{"compound": "a-Al2O3 slab with 7.2 surface OH per nm²", "system": "MoCl5 adsorbed on a full inhibitor layer of CF3COOH (bound by CF3COOH + OH* → C2O2F3* + H2O; 3.6 per nm²), less one molecule per cell,, supercell area of 1.11 nm²", "method": "r2SCAN+rVV10", "remark": "one patch of a glass that a learned potential made; the slab has a lower form", "shortest distance from the molecule's Cl to the surface's H [Å]": 2.36, "shortest distance from the molecule's Mo to the surface's O [Å]": 2.14, "shortest distance from the molecule's Cl to the surface's Al [Å]": 2.33, "height of the precursor Mo atom above the topmost heavy atom of the undisturbed layer [Å]": -1.4, "Bader net charge of the adsorbate [e]": -0.10}